Calculated properties

Formula & Space group & Case & Functional & Remark & Result \\
\hline
orthorhombic RhCu3 intermetallic & No. 25 & - & PET-MAD-S 1.6 (machine-learned potential) & without LO-TO splitting & highest optical phonon frequency at Γ 271 1/cm \\
monoclinic BeBrCl3Cu2 & No. 8 & under biaxial strain of -2.4% in the (010) plane, other dimensions fixed & DFT-r2SCAN & - & lowest zone-center optical phonon frequency (negative if imaginary) 51.55 1/cm \\